Simulation summary

When trigonal ordered Mg$_{0.5}$Hg$_{0.5}$Se$_{0.75}$Te$_{0.25}$ (P3m1) is calculated with TASK, the harmonic average of the effective mass of holes over crystal directions is 0.305 m_e.

When trigonal yttrium lithium selenide YLiSe$_2$ (P$\bar{3}$m1) is calculated with LDA, the harmonic average of the effective mass of holes over crystal directions is 0.395 m_e.

When tetragonal Ag$_2$S$_4$SiZn (I$\bar{4}$) is calculated with r²SCAN, the harmonic average of the effective mass of holes over crystal directions is 0.953 m_e and the highest Γ-point phonon frequency of the simulation cell is 495.9 cm^-1.

We ran mTASK on orthorhombic BiCdLi$_2$MgSb (Pmm2) and found that its harmonic average of the effective mass of holes over crystal directions is 0.207 m_e.